Simulation summary

| formula | system | method | remark | result |
|---|---|---|---|---|
| defective BaTiO3 in the perovskite structure with 1 O vacancy and 2 Ti-site In per 8 f.u. | minimum-energy configuration among those examined, symmetry P1, at zero applied stress | r²SCAN+rVV10 | not checked against measurements | mean bond length of Ba 2.859 Å; shortest bond of Ba 2.737 Å; effective coordination number of Ba 11.2; largest displacement of Ba from its ideal site 0.16 Å; mean bond length of In 2.170 Å; shortest bond of In 2.132 Å |
| rock-salt BaO with 1 Ca for Ba in 16 formula units | stress-free, space group R3m | r²SCAN+rVV10 | not checked against measurements | mean bond length of Ba 2.747 Å; shortest bond of Ba 2.700 Å; effective coordination number of Ba 5.9; largest displacement of Ba from its ideal site 0.08 Å; mean bond length of Ca 2.531 Å; shortest bond of Ca 2.440 Å |
| defective BaTiO3 in the perovskite structure with 1 O vacancy and 2 Ba-site Na per 8 f.u. | most stable of the arrangements considered, mechanically free, symmetry Pm | r²SCAN+rVV10 | not checked against measurements | mean bond length of Ba 2.812 Å; shortest bond of Ba 2.712 Å; effective coordination number of Ba 11.3; largest displacement of Ba from its ideal site 0.18 Å; mean bond length of Na 2.719 Å; shortest bond of Na 2.563 Å |